Calculated properties

With LAK on r2SCAN geometries, we obtain for a Ga atom (neighbours O at 1.88, 1.94, 1.96 and 2.11 Å; H at 1.59 Å; nearest metal Ga at 2.88 Å; 1.59 Å from the defect) at an O vacancy holding one H (charge -1; as H on metal; the missing O was bonded to 3 Ga; nearest metals Ga at 1.5 Å, Ga at 1.7 Å, Ga at 2.0 Å, Ga at 3.1 Å and Ga at 3.3 Å) in amorphous Ga2O3 (remark: such values missed their lab check; a learned potential made the glass; metals trap two of the electrons) a quadrupole coupling C_Q of ⁷¹Ga of -21.6 MHz and a field-gradient asymmetry η of 0.28.
Calculations on a Ga atom (bonded to 4 O; 2.69 Å from the defect) at interstitial H (charge -1; as H on metal; nearest metals In at 1.8 Å, In at 2.0 Å, Ga at 2.7 Å, Ga at 2.9 Å and Ga at 3.0 Å) in non-crystalline In-Ga oxide of metal composition In:Ga = 1:2 with HSE06 on r2SCAN geometries (remark: such values missed their lab check; a learned potential made the glass; usually not the lowest form at this charge) yield a quadrupole coupling C_Q of ⁷¹Ga of -16.5 MHz.
Calculations on a Ga atom (bonded to 4 O; to 5 O without the defect; 2.02 Å from the defect) at an O vacancy with one H 2.3 Å away (charge +1; as H on metal; the missing O was bonded to 1 In, 1 Ga and 2 Zn; the metals nearest to the vacant site are Ga at 2.0 Å, Zn at 2.2 Å, Zn at 2.4 Å, In at 3.0 Å and Ga at 3.1 Å) in amorphous-phase InGaZnO4 with DFT-r2SCAN (remark: such values missed their lab check; a learned potential made the glass) yield a quadrupole coupling C_Q of ⁷¹Ga of 32.3 MHz and a field-gradient asymmetry η of 0.69.
With DFT-r2SCAN, we obtain for a Ga atom (bonded to 4 O at 1.82 to 1.88 Å) in In-Ga-Zn oxide (amorphous, 1:3:6 metal atomic ratio) (pristine, quenched model 7) (remark: such values missed their lab check; a learned potential made the glass) a quadrupole coupling C_Q of ⁷¹Ga of -14.1 MHz and a field-gradient asymmetry η of 0.33.
Calculations on a Ga atom (bonded to 5 O at 1.86 to 2.13 Å) in non-crystalline Ga-Zn oxide of metal composition Ga:Zn = 1:2 (pristine, quenched model 4) with HSE06 on r2SCAN geometries (remark: such values missed their lab check; a learned potential made the glass) yield a quadrupole coupling C_Q of ⁷¹Ga of -10.8 MHz.
Calculations on a Ga atom (bonded to 4 O; to 5 O without the defect; 2.42 Å from the defect) at an O vacancy (charge +2; the missing O was bonded to 4 Ga; nearest metals Ga at 2.1 Å, Ga at 2.3 Å, Ga at 2.4 Å, Ga at 2.7 Å and Ga at 3.1 Å) in non-crystalline In-Ga oxide of metal composition In:Ga = 1:5 with LAK on r2SCAN geometries (remark: such values missed their lab check; a learned potential made the glass; includes a lasting rearrangement of the glass) yield a quadrupole coupling C_Q of ⁷¹Ga of -9.6 MHz.
Calculations on a Ga atom (bonded to 5 O; 3.44 Å from the defect) at an O vacancy with one H 2.0 Å away (charge -1; as H on metal; the missing O was bonded to 1 In and 2 Ga; the metals nearest to the vacant site are In at 1.5 Å, Ga at 2.0 Å, Ga at 2.6 Å, Zn at 3.3 Å and Ga at 3.4 Å) in In-Ga-Zn oxide (amorphous, 2:3:1 metal atomic ratio) with HSE06 on r2SCAN geometries (remark: such values missed their lab check; a learned potential made the glass; it may ionize in a larger cell; metals trap two of the electrons, and in HSE06 such forms are almost never as stable as charge +1) yield a quadrupole coupling C_Q of ⁷¹Ga of -21.8 MHz.
Calculations on a Ga atom (bonded to 4 O at 1.82 to 1.88 Å) (the highest in coupling of 3 such) in In-Ga-Zn oxide (amorphous, 1:4:1 metal atomic ratio) (pristine, quenched model 6) with HSE06 on r2SCAN geometries (remark: such values missed their lab check; a learned potential made the glass) yield a quadrupole coupling C_Q of ⁷¹Ga of 32.6 MHz.
With DFT-r2SCAN, we obtain for a Ga atom (neighbours O at 1.84, 1.85 and 1.86 Å; H at 1.62 Å; nearest metal Zn at 3.01 Å; 1.62 Å from the defect) at an O vacancy holding one H (charge +1; as H on metal; the missing O was bonded to 2 Ga and 1 Zn; nearest metals Ga at 1.7 Å, Zn at 2.0 Å, Ga at 2.9 Å, Zn at 3.1 Å and Ga at 3.4 Å) in amorphous Ga-Zn oxide (Ga:Zn = 1:5) (remark: such values missed their lab check; a learned potential made the glass) a quadrupole coupling C_Q of ⁷¹Ga of 7.8 MHz and a field-gradient asymmetry η of 0.76.
Calculations on a Ga atom (bonded to 4 O; 3.61 Å from the defect) at an O vacancy holding one H (charge -1; as H on metal; the missing O was bonded to 2 Ga and 1 Zn; nearest metals Ga at 1.7 Å, Zn at 2.0 Å, Ga at 2.5 Å, Zn at 3.0 Å and Ga at 3.1 Å) in amorphous Ga-Zn oxide (Ga:Zn = 2:1) with HSE06 on r2SCAN geometries (remark: such values missed their lab check; a learned potential made the glass; metals trap two of the electrons; the sign means little, as η is near 1) yield a quadrupole coupling C_Q of ⁷¹Ga of 11.1 MHz.
Calculations on a Ga atom (bonded to 4 O at 1.83 to 1.89 Å) in non-crystalline Ga-Zn oxide of metal composition Ga:Zn = 5:1 (pristine, quenched model 8) with DFT-r2SCAN (remark: such values missed their lab check; a learned potential made the glass) yield a quadrupole coupling C_Q of ⁷¹Ga of -8.0 MHz and a field-gradient asymmetry η of 0.48.
With LAK on r2SCAN geometries, we obtain for a Ga atom (neighbours O at 1.81, 1.83, 1.85 and 1.87 Å; nearest metal Ga at 2.95 Å; 2.35 Å from the defect) at interstitial H (charge +1; as a hydroxyl; nearest metals Ga at 2.3 Å, Ga at 2.4 Å, Ga at 2.7 Å, Ga at 2.8 Å and In at 2.9 Å) in non-crystalline In-Ga oxide of metal composition In:Ga = 1:1 (remark: such values missed their lab check; a learned potential made the glass) a quadrupole coupling C_Q of ⁷¹Ga of -16.3 MHz and a field-gradient asymmetry η of 0.54.